Formula, System, Functional, Result
gaseous WF4Cl2⁺, "doublet, cation of: dichlorotetrafluorotungsten", ωB97X-D3(BJ), Hirshfeld spin population on each Cl atom 0.51
gaseous ReOCl3⁻, "doublet, anion of: trichlorooxorhenium", ωB97X-D3(BJ), Hirshfeld spin population on each Cl atom 0.05
gaseous HfFCl3⁻, "doublet, anion of: trichlorofluorohafnium", ωB97X-D3(BJ), Hirshfeld spin population on each Cl atom 0.04
gaseous CFCl2Br⁻, "doublet, anion of: bromodichlorofluoromethane", ωB97X-D3(BJ), Hirshfeld spin population on each Cl atom 0.09; Hirshfeld spin population on the Br atom 0.31
gaseous HfEtCl3⁻, "doublet, anion of: trichloro(ethyl)hafnium", ωB97X-D3(BJ), Hirshfeld spin population on each Cl atom 0.04